First-principles data

r2SCAN meta-GGA gives tetragonal In₂Ni₉Er (#127) an Er 5d partial density of states at the Fermi level per eV per Er atom of 0.29, a Ni 3d partial density of states at the Fermi level per eV per Ni atom of 0.83, an In 5s partial density of states at the Fermi level per eV per In atom of 0.060 and an In 5p partial density of states at the Fermi level per eV per In atom of 0.24.
r2SCAN meta-GGA predicts that orthorhombic WV₂Ge₆ (#21) has a V 3d partial density of states at the Fermi level per eV per V atom of 0.71, a W 5d partial density of states at the Fermi level per eV per W atom of 0.38, a Ge 4s partial density of states at the Fermi level per eV per Ge atom of 0.008 and a Ge 4p partial density of states at the Fermi level per eV per Ge atom of 0.052.
r2SCAN meta-GGA predicts that tetragonal In₆PtBa (#123) has a Ba 5d partial density of states at the Fermi level per eV per Ba atom of 0.35, a Pt 5d partial density of states at the Fermi level per eV per Pt atom of 0.13, an In 5s partial density of states at the Fermi level per eV per In atom of 0.044 and an In 5p partial density of states at the Fermi level per eV per In atom of 0.27.
r2SCAN meta-GGA gives orthorhombic Zn₃CuZr₂ (#25) a Zr 4d partial density of states at the Fermi level per eV per Zr atom of 1.39, a Cu 3d partial density of states at the Fermi level per eV per Cu atom of 0.16 and a Zn 3d partial density of states at the Fermi level per eV per Zn atom of 0.021.